We ran r2SCAN+rVV10 on MgGe3Br8 in R-3m and found that its mean electron mass is 0.47 m_e.

We ran r2SCAN meta-GGA on Ca5V3O12F in P-1, #2 and found that its mean electron mass is 22.00 m_e.

When LaMgInTe3 in Cmcm, #63 is calculated with r2SCAN+rVV10, the mean electron mass is 0.67 m_e.

When Ba3NdRu2O9 in P63/m is calculated with r2SCAN meta-GGA, the mean electron mass is 1.80 m_e.

When Mn3Al2Si3O12 in Ia-3d is calculated with r2SCAN+U, the mean electron mass is 0.47 m_e.

When LiBiS2 in R-3m, #166 is calculated with r2SCAN meta-GGA, the mean electron mass is 0.33 m_e.

When Na2Pb3NpSe6 in C2/m is calculated with r2SCAN+rVV10, the mean electron mass is 6.10 m_e.

When Ba3In2TeO9 in P-3m1, #164 is calculated with r2SCAN meta-GGA, the mean electron mass is 0.22 m_e.

When RbAgFe2Br8 in P-3 is calculated with r2SCAN+U+rVV10, the mean electron mass is 17.00 m_e.

When Ba2CdS2I2 in I4/mmm, #139 is calculated with r2SCAN+rVV10, the mean electron mass is 0.35 m_e.

When ScZrMoO6 in P4_2nm, #102 is calculated with r2SCAN+U, the mean electron mass is 4.50 m_e.

When GaSe2 in P1, #1 is calculated with r2SCAN+rVV10, the mean electron mass is 0.33 m_e.

When Na3Mg2F7 in I4/mmm, #139 is calculated with r2SCAN meta-GGA, the mean electron mass is 0.58 m_e.

We ran r2SCAN meta-GGA on BaIr4In2Ge4 in I-42m, #121 and found that its mean electron mass is 0.84 m_e.

We ran HSE06 + spin-orbit coupling on ZnGeAs2 in P-4m2, #115 and found that its mean electron mass is 0.14 m_e.

We ran r2SCAN meta-GGA on β-Li3AsO4 and found that its mean electron mass is 0.60 m_e.

When SmDyS2I2 in Pmm2, #25 is calculated with r2SCAN+rVV10, the mean electron mass is 0.96 m_e.

We ran r2SCAN+rVV10 on C5H3AgBrNO3S in C2/c, #15 and found that its mean electron mass is 2.70 m_e.

When Li4YNp3S8 in R-3m, #166 is calculated with r2SCAN meta-GGA, the mean electron mass is 0.40 m_e.

We ran r2SCAN+rVV10 on KYZnTe3 in Cmcm and found that its mean electron mass is 0.53 m_e.

When Cs2HgS2 in Pbam is calculated with r2SCAN+rVV10, the mean electron mass is 0.72 m_e.

We ran r2SCAN meta-GGA on Sr2PdHfO6 in P2_1/c, #14 and found that its mean electron mass is 0.54 m_e.

We ran r2SCAN meta-GGA on TlAgIrF6 in C2 and found that its mean electron mass is 30.00 m_e.

When C28H18Br4CoF2N2O2 in C2, #5 is calculated with r2SCAN+rVV10, the mean electron mass is 26.00 m_e.

When In4IBrCl2 in P2/m is calculated with r2SCAN+rVV10, the mean electron mass is 0.24 m_e.

We ran r2SCAN+U on Sr2MnGe2O7 melilite and found that its mean electron mass is 0.43 m_e.

When BaY2PdSe4 in Cmcm is calculated with r2SCAN+rVV10, the mean electron mass is 0.76 m_e.

We ran r2SCAN+rVV10 on ZnSnSbP in Cc, #9 and found that its mean electron mass is 0.10 m_e.

We ran r2SCAN+U on ZrV(PO4)2 in C2/m, #12 and found that its mean electron mass is 2.70 m_e.

When RbCeScSe5 in Cmcm is calculated with r2SCAN+rVV10, the mean electron mass is 24.00 m_e.

We ran r2SCAN+rVV10 on Tl2BaUCl8 in Pmmm and found that its mean electron mass is 33.00 m_e.

When BaLa2F8 in C2/m is calculated with r2SCAN meta-GGA, the mean electron mass is 16.00 m_e.